DFT results

AgInMg2Te4 in I-42m, Si_In
functional: the study of a defect in HSE06 (with r2SCAN+rVV10's lattice and size correction)
silicon donor binding energy below the conduction band edge with the HSE06 hybrid functional: 0.43 eV
acceptor transition level of the defect above the valence band maximum (HSE06): 1.94 eV
HSE06 ionization energy of the deepest defect level, measured from the nearer band edge: 0.43 eV